First-principles data

Within transition-state theory on rev-vdW-DF2//r2SCAN+rVV10, H2 adsorbed on a full inhibitor layer of pyrrole (bound by pyrrole → C4H4N* + ½ H2; 3.9 per nm²) on bare TiN(100) (1.78 nm² cell, gas at 10 Pa) (remark: r2SCAN+rVV10 missed its lab check on layers' densities and losses; includes a rearrangement of the surface) is found to have a log10 of the equilibrium fractional coverage by the intact molecule at 250 °C, ignoring reactions of -9.9.
Within HSE06-D3(BJ)//r2SCAN+rVV10, the reaction [C5H7O2]* + HfCpCl3 → Cl* + [C5H7O2]Hf(C5H5)Cl2* (HfCpCl3 = trichloro(cyclopentadienyl)hafnium) at a full inhibitor layer of acetylacetone (enol) (bound by Hacac + OH* → C5H7O2* + H2O; 3.3 per nm²) on amorphous HfO2 with 6.7 OH per nm² (1.19 nm² cell) (remark: not checked against measurements; in the adsorbed product the ligand only bridges to the surface; one patch of a glass that a learned potential made) is found to have a reaction energy with the products still adsorbed, referenced to the separated reactants of -0.33 eV.
Within transition-state theory on optB88-vdW//r2SCAN+rVV10, the reaction O-H* + AlH3(NMe3) → O-AlH2(NMe3)* + H2 (AlH3(NMe3) = trihydrido(trimethylamine)aluminium) on amorphous SiO2 film surface with an areal OH density of 4.1/nm² (in-plane cell area 1.45 nm², pressure of the gas 10 Pa) (remark: r2SCAN+rVV10 missed its lab check on sticking probabilities; one patch of a glass that a learned potential made; the slab has a lower form) is found to have an Arrhenius activation energy for reaction from the adsorbed state (250 °C) of 0.38 eV, a log10 of the surface reaction rate constant relative to the adsorbed state, k in s⁻¹, T = 250 °C of 8.1, a log10 kr (reverse reaction, kr in s⁻¹) at 250 °C of -5.8 and a log10 of the reaction probability at 250 °C of 0.0.
The reaction WF6 → WF5* + F* at a full inhibitor layer of acetic acid (bound by AcOH → C2H3O2* + ½ H2; 7.4 per nm²), less one molecule per cell, on bare (110) face of tungsten (in-plane cell area 1.48 nm², pressure of the gas 10 Pa) was studied in transition-state theory on r2SCAN+rVV10 (remark: not checked against measurements; from a constrained structure, not a true saddle; the inhibitors move aside, over an unknown barrier; with estimated vibrations), where its log10 kr (reverse reaction, kr in s⁻¹) at 400 °C equals 4.0.
The reaction Ir(MeCp)(chd) → Ir(chd)* + MeCp* (Ir(MeCp)(chd) = (1,3-cyclohexadiene)(methylcyclopentadienyl)iridium) on bare (0001) face of ruthenium (1.01 nm² of surface per supercell) was studied in r2SCAN+rVV10 (remark: not checked against measurements), where its ΔEr for forming the adsorbed products from the non-interacting reactants, with the surface annealed equals -4.25 eV.